Computed values

Calculations on the reaction WOF4* + Si* → WOF3* + SiF* on the W(110) surface with harmonic transition-state theory on rev-vdW-DF2 (remark: this method missed its lab check on barriers) yield a log10 of the forward rate constant in site⁻¹ s⁻¹ at 200 °C and unit coverages of 8.6, a log10 of the forward rate constant in site⁻¹ s⁻¹ at 300 °C and unit coverages of 9.4, a log10 of the forward rate constant in site⁻¹ s⁻¹ at 400 °C and unit coverages of 9.9 and a log10 of the reverse rate coefficient in s⁻¹ per surface site at 300 °C, for unit coverages of the reacting species of -0.2.
With ωB97M-V//ωB97X-D3(BJ), we obtain for the loss of Cl⁻ from SiCl2(NiPr2) on gas-phase electron attachment to leave neutral SiCl(NiPr2) (remark: not checked against measurements) a thermochemical onset at 0 K of -0.96 eV.
Calculations on an individual molybdenum adatom on a two-monolayer pseudomorphic rhenium film on Ru(0001) with transition-state theory on r2SCAN+rVV10 (remark: not checked against measurements; the added element's arrangement is assumed) yield a per-path rate constant for hopping in the lowest-barrier direction at 25 °C of 2.5e+06 s⁻¹, a per-path rate constant for hopping in the lowest-barrier direction at 100 °C of 4e+07 s⁻¹, a per-path rate constant for hopping in the lowest-barrier direction at 250 °C of 9.5e+08 s⁻¹ and a per-path rate constant for hopping in the lowest-barrier direction at 400 °C of 5.5e+09 s⁻¹.
Calculations on the carbon–indium neutral-atom pair in isolation (lowest state identified, spin-unrestricted SCF) with scalar-relativistic r2SCAN yield a ⟨S²⟩ value at R = 0.15 Å of 0.75, a ⟨S²⟩ value at R = 0.2 Å of 0.76, a ⟨S²⟩ value at R = 0.25 Å of 0.76, a ⟨S²⟩ value at R = 0.3 Å of 0.76, a ⟨S²⟩ value at R = 0.35 Å of 0.75 and a ⟨S²⟩ value at R = 0.4 Å of 0.75.